At the DFT (PBE) level, DyNi8As5 in Pmmn shows a formation energy from the elements of -0.4 eV/atom.